First-principles data

According to r2SCAN+rVV10 on rescaled PBEsol geometries, adsorbed F* on the (110) facet of W [Im-3m, No. 229] (unreconstructed vicinal (5 4 -1) surface, steps along [1-11], terrace width 11.6 Å, one F atom per 8.2 Å of step length) (remark: this method missed its lab check) has a binding energy to the step (from its best terrace site to its best step site, positive if it gathers at steps) of 0.99 eV, a change in the step energy per length (on moving the F from the terrace to the step) of -120 meV/Å, a log10 of the ratio of its best step site's occupancy to its best terrace site's (dilute Boltzmann estimate at 25 °C) of 16.7, a log10 of the ratio of its best step site's occupancy to its best terrace site's (dilute Boltzmann estimate at 200 °C) of 10.5 and a log10 of the ratio of its best step site's occupancy to its best terrace site's (dilute Boltzmann estimate at 400 °C) of 7.4.
At the PBEsol on HSE06 geometries level, B$_\text{Mg}$–Sc$_\text{Mg}$ in MgO (charge -1, spin 1/2, about Cs symmetry, nucleus: O with 5 Mg at 1.98 to 2.06 Å, 3.23 Å from the atom with the most spin) shows an isotropic ¹⁷O hyperfine coupling a of -16.6 MHz, an axial ¹⁷O hyperfine coupling b (A∥ = a + 2b) of -2.09 MHz, a quadrupole coupling eQVzz/h of ¹⁷O of 1.47 MHz and a net spin on the atom (in its Voronoi cell) of 0.021 electrons.
At the r2SCAN+rVV10 level, a surface O atom (bonded to 2 H and Ga; donating 2 H bonds to O; 0.5 Å below the adsorbate-free surface's top heavy atom) beside the adsorbed product of the step O-GaMe2* → O-Ga(CH2)* + CH4 (earlier: GaMe3 binds at O-H and loses Me as CH4) on hydroxylated β-Ga$_2$O$_3$(010) surface with 5.8 terminal and 5.8 bridging OH groups per nm² (0.73 nm⁻² coverage) (remark: the product may have lower forms) shows a shortest bond length O-H of 0.98 Å, a longest bond length O-H of 1.00 Å, a bond length O-Ga of 2.11 Å and a shortest hydrogen-bond length from H to its acceptor (donated to O) of 1.65 Å.
According to ωB97M-V with measured sublimation enthalpies, the reaction 3 MoO2Br2(g) + 4 N2H4(g) → Mo(s) + 2 MoOBr3(g) + 4 H2(g) + 4 N2(g) + 4 H2O(g) (remark: this method missed its lab check) has a reaction enthalpy at 298 K of -4.98 eV.
According to HSE06 hybrid DFT, a Fe$_\text{i}$ center in Ge (at the measured lattice, charge +1, spin 3/2, about C3v symmetry, nucleus: Ge with 4 Ge at 2.45 to 2.52 Å and 1 Fe at 2.52 Å, 2.52 Å from the atom with the most spin, mean of 3 alike) (remark: the isotropic part lacks core polarization) has a principal ⁷³Ge hyperfine value (smallest in size) of -0.13 MHz, a principal ⁷³Ge hyperfine value (middle in size) of -1.46 MHz and a principal ⁷³Ge hyperfine value (largest in size) of -1.58 MHz.
At the rev-vdW-DF2 level, the band of the O-H stretch of hydrogen-bonded OH bonded to Si (one mode per cell) at the reacting site after the step O-Ru(C5H5)* + HCOOH → O-Ru(O2CH)* + CpH (earlier: RuCp2 binds at O-H and loses Cp as CpH) on α-cristobalite SiO2(101) with 4.9 single silanols per nm² (1.6 nm² cell) (remark: not checked against measurements; the product may have lower forms) shows an infrared intensity (per cell, field normal to the surface) of 190 km/mol.
According to HSE06 hybrid DFT, the Pt_Si–H complex near the Si(001)/SiO$_2$ interface (3.6 Å deep in Si, measured from interface 1) (remark: one site in one model; not checked against measurements) has a binding energy (positive if bound) relative to a free H atom (charge +1 before and after) of 2.53 eV, a binding energy (positive if bound) relative to a free H atom (charge 0 before and after) of 2.25 eV, a binding energy (positive if bound) relative to a free H atom (charge -1 before and after) of 2.53 eV, a binding energy (positive if bound) relative to a free H atom (charge -2 before and after) of 2.40 eV, a binding energy (positive if bound) relative to a free H atom (Fermi level at the VBM of Si) of 2.47 eV and a binding energy (positive if bound) relative to a free H atom (Fermi level at mid-gap of Si) of 2.27 eV.
At the r2SCAN+rVV10 level, a ferroelectric o-phase (Pca21) HfO$_2$ (001) layer between two grounded W (110) contacts (8 cation planes thick, bcc W strained to fit the film, abrupt single-domain model, polarization counted from cubic fluorite, with 1/2 N added for each outermost cation at its top interface, polarized away from the top interface) (remark: not checked against measurements) shows an out-of-plane polarization in the film's middle as a share of the bulk's of 105 %.
At the r2SCAN meta-GGA level, interstitial P in IrSi [Pnma] (another low site, P takes a site of Si and pushes that atom out, P next to 6 Ir and 2 Si, host Si displaced off the lattice sites, 0.06 Å from the nearest ideal Si site) shows a shortest P-Ir distance of 2.35 Å and a shortest P-Si distance of 2.65 Å.
According to binary-encounter-Bethe (BEB) theory on Hartree-Fock orbitals with an ωB97M-V threshold, gaseous Nb(O)HEt2 (name: diethylhydridooxoniobium) (remark: not checked against measurements) has an electron-impact ionization rate coefficient (Maxwellian electrons, kT = 2 eV) of 4.3e-16 m³/s, an electron-impact ionization rate coefficient (Maxwellian electrons, kT = 3 eV) of 3.3e-15 m³/s, an electron-impact ionization rate coefficient (Maxwellian electrons, kT = 5 eV) of 2.2e-14 m³/s and an electron-impact ionization rate coefficient (Maxwellian electrons, kT = 10 eV) of 1.1e-13 m³/s.
According to HSE06-D3//r2SCAN+rVV10, InMe3 adsorbed on AlN(10-10), with one F on each top Al and one H on each top N (molecular adsorbate, areal density 1.08 nm⁻²) (remark: not checked against measurements) has an adsorption energy (negative if bound) of -0.84 eV.
At the LAK on r2SCAN geometries level, a Ga atom (bonded to 4 O; 2.38 Å from the defect) at interstitial H (charge +1; as a hydroxyl; nearest metals Ga at 2.4 Å, Ga at 2.4 Å, Ga at 2.8 Å, Zn at 2.9 Å and Ga at 3.0 Å) in a-InGaZnO (In:Ga:Zn = 1:4:1) (remark: such values missed their lab check; a learned potential made the glass) shows a quadrupole coupling C_Q of ⁷¹Ga of -19.4 MHz.